[EV93] FeSeO4 in Pmn21, (100) surface, 11.9 Å thick layer (remark: not the ground state): electron affinity = 4.47 eV
[HSE06] In4PAsSb2 in P-4m2, Si substituting for In (next to 2 P and 2 Sb), 1 in 16: calculated gap between filled and empty levels = 0.000 eV
[SevenNet-0 (machine-learned potential)] CoNi4 in R-3m, (10-11) surface, 8.5 Å thick layer: surface energy = 2.08 J/m²
[HSE06] Pb3Sn2Se2Te3 in C2/m, (100) surface, 6.4 Å thick layer: calculated smallest direct gap = 0.541 eV
[r²SCAN+SOC] Ta12SbAs17P6 in Cm: density of states within about 0.4 eV of the Fermi level = 0.125 states/eV per atom
[PET-OMat-S (machine-learned potential)] AgCrTiS4 in P2/m, neutral interstitial Cr (Cr_i), 28-atom supercell, referenced to the pure elements: formation energy = 0.49 eV
[PBEsol] Cu3AgZn2Zr2Se8 in C2: mean distance from Cu to its 4 nearest neighbours = 2.399 Å, mean distance from Ag to its 4 nearest neighbours = 2.608 Å
[HSE06] Ra2YMoO6 in Fm-3m (remark: doubtful: it includes the strain energy of another functional's geometry): formation energy = -2.75 eV per atom
[HSE06] In6SeS in P2/m: volume = 26.3 Å³ per atom
[LDA] HfSe2 in R-3m, 2D form, layer count 1: cleavage energy = 0.16 J/m²
[HSE06+D3(BJ)] Ti3VTe8 in R-3m: largest spin moment on one atom = 1.922 μB
[HSEsol] MgSc2SnO6 in P-3m1, (10-10) surface, 11.6 Å thick layer (remark: doubtful: it includes the strain energy of another functional's geometry): surface energy = 0.83 J/m²
[PBEsol] HfTi3Al2 in P-3m1, Zr on the Ti site (Zr_Ti) (14-fold site), 5.56% Zr-doped: density of states within about 0.4 eV of the Fermi level = 0.989 states/eV per atom
[LDA] Nb3Si2 in P4/mbm, Sn on the Nb site (Sn_Nb) (4-fold site), substitution level 1/18: substitution energy = 1.74 eV
[WC] AuAlS2 in P42/m, (101) surface, 8.3 Å film: ionization potential = 6.02 eV
[PBEsol] Co2Pt3 in I4/mmm, (110) surface, 7.6 Å thick layer: net magnetic moment = 0.99 μB per atom